With r²SCAN+U+rVV10, we obtain for murdochite-type Ni6MnO8 (Fm-3m) a density of 6.20 g/cm³ and an energy above competing phases of 7 meV/atom.

With r²SCAN, we obtain for FeTiGe (P-62m) a density of 6.93 g/cm³, an energy above competing phases of 17 meV/atom, a cohesive energy of 4.91 eV/atom and a states at Fermi level of 0.51 per eV per atom.